First-principles data

* bare W(110), H2 adsorbed on a full inhibitor layer of benzaldehyde (bound by benzaldehyde → C7H5O* + ½ H2; 2.0 per nm²), 1.48 nm² cell, gas at 10 Pa: transition-state theory on r2SCAN+rVV10 (remark: this method missed its lab check on layers' densities and losses) log10 of the equilibrium fractional coverage by the intact molecule, ignoring reactions (250 °C) -7.4
* a-In–Ga–Zn–O with cation ratio In:Ga:Zn = 10:1:1, In atom (bonded to 5 O at 2.08 to 2.29 Å), no defects, quench #2: r2SCAN with semicore states (remark: such values missed their lab check, which had only other elements; a learned potential made the glass) quadrupole coupling C_Q of ¹¹⁵In 154 MHz
* amorphous SiO2 with 4.1 OH per nm², reaction [C2H3O2]* + Ru(cymene)(chd) → [C2H3O2]Ru(cymene)* + chd (Ru(cymene)(chd) = (1,3-cyclohexadiene)(p-cymene)ruthenium) at a full inhibitor layer of acetic acid (bound by AcOH + OH* → C2H3O2* + H2O; 3.4 per nm²), 1.45 nm² cell: r2SCAN+rVV10 (remark: not checked against measurements; from a constrained structure, not a true saddle; one patch of a glass that a learned potential made; the products lie above the transition state; the slab has a lower form) transition-state energy (relative to the separated reactants) 2.24 eV
* zinc-blende CdS in F-43m, titanium substituting for cadmium (TiCd): DD-RSH-CAM (remark: this method missed its lab check on levels) emission width at 300 K (electron capture at charge +2) 0.45 eV
* HN(CH3)2 on the N/Ti-terminated (100) surface of TiN: rev-vdW-DF2 (remark: this method missed its lab check on binding energies) harmonic free energy of adsorption at 10 Pa (200 °C) 0.26 eV, harmonic free energy of adsorption at 10 Pa (300 °C) 0.51 eV, harmonic free energy of adsorption at 10 Pa (400 °C) 0.76 eV
* InP (F-43m) with S on 3.7% of the P sites (7.3×10²⁰ cm⁻³), periodic array of neutral dopants, at the undoped r2SCAN+rVV10 lattice, no spin-orbit coupling: LAK on r2SCAN geometries (remark: not checked against measurements) number of free electrons per dopant 1
* bare anatase TiO2(101), reaction Ti* + SiCl4(g) → [1 Si in Ti's place]* + TiCl4(g) at a top Ti atom (originally bonded to 5 O), 1.55 nm² cell: HSE06-D3(BJ)//r2SCAN+rVV10 (remark: not checked against measurements) reaction energy of the conversion 0.21 eV
* Si-H scission by HF (aq., Si(GeH3)(SiH3)(OH)-H cluster for SiGe), with 3 extra explicit water molecules and 1 M etchant, via an associative route: LC-ωPBE-D3(BJ)/SMD//B3LYP-D4 (remark: this method missed its lab check) Gibbs energy barrier at 25 °C (largest rise from the reactants or any minimum reached first) 70.5 kJ/mol, log10 of the Eyring rate per bond in s⁻¹ (25 °C, 1 mol/L of etchant) 0.4
* vacuum-separated Hf0.5Zr0.5O2 (010) slab containing 6 cation planes and constructed from the non-centrosymmetric orthorhombic structure (space group Pca2_1), bare slab strained biaxially to +1.5%, with c as the polar axis and Hf planes alternating with Zr planes: r2SCAN+rVV10 (remark: not checked against measurements; it may have no barrier to the lower form; only metastable) mean cation Bader charge in cation layer 1 (counted from the surface, mean of both faces) 2.57 e, mean cation Bader charge in cation layer 2 (counted from the surface, mean of both faces) 2.66 e, mean cation Bader charge in cation layer 3 (counted from the surface, mean of both faces) 2.68 e
* β-phase Si3N4 (0001) surface with areal densities of 6.0 NH2/nm² and 6.0 NH/nm², band of the twist of CH2 bonded to C and Si (mixed with the rock of CH3 bonded to C; the higher in wavenumber of 2 such; one mode per cell) at the reacting site after the step N-H* + Si(nPr)Cl3 → N-Si(nPr)Cl2* + HCl, cell covering 1.5 square nanometres: r2SCAN+rVV10 (remark: not checked against measurements; the product may have lower forms) infrared intensity (per cell, field normal to the surface) 2.2 km/mol
* H-terminated 4H-SiC(000-1), reaction SiH4(g) + H* → SiH3* + H2(g) (exchange with a surface group; the molecule's Si atom gives one of its own H atoms to the leaving group, and takes the surface's) at a surface C atom, calculated in a cell of 0.98 square nanometers: transition-state theory on HSE06-D3(BJ)//r2SCAN+rVV10 with a CCSD(T) cluster correction (remark: not checked against measurements; a higher saddle may lie on the way; an unconfirmed saddle) log10 of the rate of crossing the barrier in s⁻¹ (from the gas at 1 Torr, per free site, 1100 °C) -1.6, log10 of the rate of crossing the barrier in s⁻¹ (from the gas at 1 Torr, per free site, 1350 °C) 0.2, log10 of the rate of crossing the barrier in s⁻¹ (from the gas at 1 Torr, per free site, 1600 °C) 1.4
* an NbOI2-type monolayer of NbOI2, at -2% strain along the metal-oxygen chain axis with the other axis held, relaxed from a polar start: HSE06 on r2SCAN+rVV10 geometries (remark: not checked against measurements; it has no polar well) valence band maximum relative to the vacuum above (at Γ) -5.742 eV, conduction band minimum relative to the vacuum above (at Γ) -4.261 eV
* scission of surface-bound CH3NH2 into surface-bound CH3 and NH2 on Ni(111): harmonic transition-state theory on RPBE//rev-vdW-DF2 log10 of the forward rate constant in s⁻¹ (200 °C) -7.3, log10 of the forward rate constant in s⁻¹ (300 °C) -3.7, log10 of the forward rate constant in s⁻¹ (400 °C) -1.2, log10 of the backward rate constant in s⁻¹ (300 °C, per site at unit coverages) -1.9, log10 of the reaction probability per collision from the gas (300 °C) -16.9
* single Zn atom on freestanding graphene with a four-atom vacancy (one C atom and its three neighbours missing): r2SCAN+rVV10 (remark: not checked against measurements; a lower path may be missing) barrier to pass through the sheet from where it lands 0.74 eV
* a-InGaZnO4 with interstitial O, at a site where it rests at charge 0 as a peroxide ion, with O bonded to Ga at 2.04 Å, Zn at 2.16 Å, In at 2.27 Å, and O bonded to Ga at 2.06 Å, Ga at 2.15 Å, In at 2.42 Å: HSE06 (remark: a learned potential made the glass; not checked against measurements, and a related check on crystals missed; a single hole may be bound too weakly; one site in one model) effective correlation energy U -0.55 eV
* the gas-phase dissociative electron attachment e⁻ + Hf(O)H2 → HfH2⁻ + O: B2GP-PLYP-D3(BJ)//ωB97X-D3(BJ) (remark: not checked against measurements; spin-contaminated) thermochemical threshold energy at 0 K 7.54 eV
* Si-Si bond cleavage in Si(SiH3)3-SiH3 (a cluster model of silicon) by HF2⁻ in aqueous solution, with 3 extra explicit water molecules and 1 M etchant, via an associative route: ωB97M-V/SMD//B3LYP-D4 (remark: this method missed its lab check) Gibbs energy barrier at 25 °C (largest rise from the reactants or any minimum reached first) 129.9 kJ/mol, log10 of the Eyring rate per bond in s⁻¹ (25 °C, 1 mol/L of etchant) -10.0, log10 of the second-order Eyring rate constant per bond in L mol⁻¹ s⁻¹ (25 °C, dilute limit) -10.0
* the reaction Co(tmeda)Cl2* + Al(CH3)2* → Co(tmeda)Cl* + Al(CH3)2Cl* on Al/Co-terminated CoAl(110), tmeda: tetramethylethylenediamine: rev-vdW-DF2 (remark: this method puts whole depositions too far uphill) reaction energy (each species adsorbed separately) -0.77 eV
* HCl adsorbed on bare Ge(111), with adatoms and rest atoms (2×2), coverage 0.60 per nm², intact: HSE06-D3//r2SCAN+rVV10 (remark: the same calculation in r2SCAN+rVV10 missed its lab check) adsorption energy (negative if bound) -0.35 eV
* atomic N on the Si-terminated MnP-type RhSi(011) surface, axes b < a < c, 1.3 N atoms/nm², most stable site: rev-vdW-DF2 height of N above the clean surface's top atoms 0.88 Å, distance from N to the nearest Si 1.80 Å, distance from N to the nearest Rh 2.21 Å, Bader charge of N -1.58 e
* a-In–Ga–Zn–O with cation ratio In:Ga:Zn = 2:1:3, Ga atom (neighbours O at 1.84, 1.85 and 1.86 Å; H at 1.61 Å; nearest metal In at 3.03 Å; 1.61 Å from the defect) at an O vacancy holding two H (charge 0; as two H on metals; the missing O was bonded to 1 In, 1 Ga and 2 Zn; nearest metals Ga at 1.9 Å, Zn at 2.1 Å, Zn at 2.1 Å, In at 2.4 Å and Zn at 3.3 Å): LAK on r2SCAN geometries (remark: such values missed their lab check; a learned potential made the glass) quadrupole coupling C_Q of ⁷¹Ga 14.4 MHz, field-gradient asymmetry η 0.73
* hydrogenated amorphous SiC with 42 atomic percent hydrogen (simulated as Si40C44H60), reaction Si-Si + HF → Si-F + H-Si of one molecule with one Si-Si bond, at one 2.48 Å bond picked as typical, with the attacked Si bonded to 3 C and 1 Si, and the leaving Si to 3 C and 1 Si at angles of 99°, 107° and 110° to the bond, in the product: r2SCAN+rVV10 (remark: the glass is a bond-switching model) distance from the attacked Si to the leaving Si 3.61 Å, distance from the attacked Si to the molecule's F 1.64 Å, distance from the molecule's F to the transferred H 3.60 Å, distance from the leaving Si to the transferred H 1.44 Å
* two-atom system of uncharged Pd and In in free space, lowest state found, head-on (180° c.m. scattering), c.m. energies: scalar-relativistic Hartree-Fock (remark: not checked against measurements) distance of closest approach (at 1 eV) 2.077 Å, distance of closest approach (at 3 eV) 1.956 Å, distance of closest approach (at 10 eV) 1.736 Å, distance of closest approach (at 30 eV) 1.502 Å, distance of closest approach (at 100 eV) 1.222 Å, distance of closest approach (at 300 eV) 0.961 Å
* Ta2Be in I4/mcm, (101)-oriented single crystal, current in the (101) plane at 90° to [11-1], completely diffuse boundary scattering at the surfaces: r2SCAN + a Boltzmann size-effect model (remark: not checked against measurements; its bulk resistivity comes from a calculation that missed its lab check) thin-film resistivity at 295 K (5 nm thick) 47.8 μΩ cm, thin-film resistivity at 295 K (10 nm thick) 40.6 μΩ cm, thin-film resistivity at 295 K (20 nm thick) 37.1 μΩ cm
* gaseous TeO⁻, doublet, anion of: tellurium monoxide: ωB97X-D3(BJ) Te-O distance 1.879 Å
* a parallel bilayer of InSe in AbbA AbbA stacking, under a vertical pressure of 4 GPa, sites lettered from the bottom, anions in capitals: r2SCAN+rVV10 (remark: not checked against measurements) energy (enthalpy) relative to AbbA BccB stacking 336.73 meV per unit cell, interlayer spacing between the facing atomic planes 3.370 Å
* the reaction CH3C(CH2)NH2* → CH3C(CH)NH2* + H* on Rh(111): harmonic transition-state theory on RPBE//rev-vdW-DF2 log10 of the forward rate constant in s⁻¹ (200 °C) 9.2, log10 of the forward rate constant in s⁻¹ (300 °C) 9.9, log10 of the forward rate constant in s⁻¹ (400 °C) 10.3, log10 of the backward rate constant in s⁻¹ (300 °C, per site at unit coverages) 7.7, log10 of the reaction probability per collision from the gas (300 °C) -4.0
* clean Al(111) surface, surface Al atom (bonded to 9 Al, and to Mo of the adsorbate; level with the adsorbate-free surface's top heavy atom) beside the adsorbed product of the step MoOCl4 → MoOCl3* + Cl*, adsorbate coverage of 0.91 per nm²: r2SCAN+rVV10 (remark: the product may have lower forms) shortest bond length Al-Al 2.79 Å, longest bond length Al-Al 2.99 Å, bond length Al-Mo (to the adsorbate) 2.60 Å
* polar orthorhombic (Pca21) HfO2 with Mg on 3.12% of the cation sites and compensating vacancies on 1.56% of the O sites, (001) film at +2% biaxial strain, one quasi-random Hf31MgO63 cell: LDA (remark: not checked against measurements) mean static permittivity (at fixed strain) 22.8, static permittivity normal to the film (at fixed strain) 22.7, mean optical permittivity 5.07, static permittivity along the long axis a (at fixed strain) 20.1, static permittivity along b (at fixed strain) 25.7, static permittivity along the polar axis c (at fixed strain) 22.7
* thermal ALD of CoSi2 on Si-terminated CoSi2(111) from CoCp(CO)2, then SiH3CH3, doses: 10 Pa for 2 s then 100 Pa for 10 s, with 5 s purges: a mean-field microkinetic model on optB88-vdW//rev-vdW-DF2 (worse than guessing on published processes) (remark: this model missed its lab check; growth from the precursor alone may be false; the model has no sink for the precursor's carbon, so any that stays limits growth; no growth of CoSi2, with solid C favoured; that may be false, as this functional puts deposition too far uphill) net Co growth per cycle (100 °C) 0.00 atoms/nm², net Si growth per cycle (100 °C) 0.00 atoms/nm², net Co growth per cycle (300 °C) 0.00 atoms/nm², net Si growth per cycle (300 °C) 0.00 atoms/nm², net Co growth per cycle (400 °C) 0.060 atoms/nm², net Si growth per cycle (400 °C) 0.12 atoms/nm²
* O-deficient orthorhombic Pca2_1 Hf0.5Zr0.5O2 with uncompensated vacancies on 3.12% of the O sites, one Hf16Zr16O62 quasi-random supercell as a single-domain (001) film, equibiaxial strain of 0%, Voigt axes set with 1 on the long axis and 3 on the polarization vector counted from the fluorite structure: r2SCAN (remark: not checked against measurements) elastic constant C44 91 GPa, elastic constant C55 89 GPa, elastic constant C66 129 GPa
* clean Si(111)-2×2 with adatoms, band of the Si-Si stretch of SiH3 bonded to Si (mixed with the motion of the slab's own bonds; 2 modes per cell) at the reacting site after the step Si2H6(g) → SiH3* + SiH3* (at an adatom and the nearest rest atom (bare Si and bare Si)), cell covering 1.5 square nanometres: r2SCAN+rVV10 (remark: the product may have lower forms) mean length of the stretching bonds 2.346 Å, Cartesian force constant between the bond's two atoms (along the bond) 8.8 eV/Å²